When the reaction N2H4(g) → N2H3* + H* (dissociative adsorption; N2H3 goes to the Ga atom and H to the N atom) at two top atoms that face each other across a trough (bare Ga and bare N) on clean GaN(10-10) (1.32 nm² cell) is calculated with r2SCAN+rVV10, the q_Bader of the reacting Ga atom at the TS is 1.65 e and the q_Bader of the reacting H atom at the TS is 0.50 e.